| crystal | case | theory | ¹⁷O A-tensor eigenvalue of smallest magnitude [MHz] | intermediate-magnitude principal value of the ¹⁷O hyperfine tensor [MHz] | largest-magnitude principal value of the ¹⁷O hyperfine tensor [MHz] | core-polarization contribution to the ¹⁷O isotropic hyperfine coupling constant [MHz] |
|---|---|---|---|---|---|---|
| low quartz (silica) | C_{O}–P_{Si}, charge +1, spin 1, about C1 symmetry, nucleus: O with 1 P at 1.53 Å and 1 Si at 1.68 Å, 2.65 Å from the atom with the most spin | HSE | -0.41 | 1.31 | -7.29 | 2.49 |